Calculated properties

Crystal; Symmetry; Case; Theory; Result
Ba₂AgAuSb₂; P6̄m2, #187; germanium atom occupying an antimony lattice site (GeSb) (next to 3 Ag), 1 of 8 replaced; PBEsol; D(E) averaged from about 0.4 eV below to about 0.4 eV above E_F 0.251 states/eV per atom
Sr₂Ti₂O₅; P4/mmm, #123; neutral carbon interstitial defect (Cᵢ), 36-atom supercell; BEEF-vdW; D(E) averaged from about 0.4 eV below to about 0.4 eV above E_F 0.293 states/eV per atom
Zr₆TiC₇; C2/m, #12; hafnium atom occupying a zirconium lattice site (HfZr) (site 1 of 3), 1 of 18 replaced; r²SCAN; D(E) averaged from about 0.4 eV below to about 0.4 eV above E_F 0.143 states/eV per atom
LaYNiCu; Amm2; neutral Y vacancy, 24-atom cell; r²SCAN; D(E) averaged from about 0.4 eV below to about 0.4 eV above E_F 0.782 states/eV per atom
BaSrMgIn; F4̄3m, #216; -; r²SCAN; D(E) averaged from about 0.4 eV below to about 0.4 eV above E_F 0.746 states/eV per atom
Sn2Ni4SeS5; Cm; -; PBEsol; "D(E) averaged from about 0.4 eV below to about 0.4 eV above E_F 0.556 states/eV per atom; G_Hill 30.76 GPa; VRH-averaged elastic modulus E 80.52 GPa; highest zone-center phonon frequency of the computed cell 343.1 cm⁻¹; enthalpy of mixing ΔH_mix from the P3̄m1 end members SnNi₂Se₃ and SnNi₂S₃ 1.868 meV atom⁻¹; polycrystalline Poisson's ratio ν (Hill average) 0.309"
tetragonal Mo5Si3; I4/mcm; Ge substituting for Si (next to 8 Mo and 2 Si), 1 in 18; HSE06; D(E) averaged from about 0.4 eV below to about 0.4 eV above E_F 0.478 states/eV per atom
Mg9In2Al; P4/mmm; neutral Al interstitial, 48-atom cell; v2-sregTM; D(E) averaged from about 0.4 eV below to about 0.4 eV above E_F 0.397 states/eV per atom
Ti₅Mo₃C₂N₂; C2, #5; -; LDA; D(E) averaged from about 0.4 eV below to about 0.4 eV above E_F 0.642 states/eV per atom
Mg2La8Ag4ZnCu; P2/m; -; HSE06; D(E) averaged from about 0.4 eV below to about 0.4 eV above E_F 0.846 states/eV per atom
Zr₄GeP₂; P2₁/m, #11; -; optB86b-vdW; D(E) averaged from about 0.4 eV below to about 0.4 eV above E_F 0.507 states/eV per atom
ordered PtSSe₀.₇₅Te₀.₂₅; Pm, #6; antimony atom occupying a sulfur lattice site (SbS) (site 3 of 4), 1 of 8 replaced; r²SCAN+D3(BJ)-ATM; D(E) averaged from about 0.4 eV below to about 0.4 eV above E_F 0.209 states/eV per atom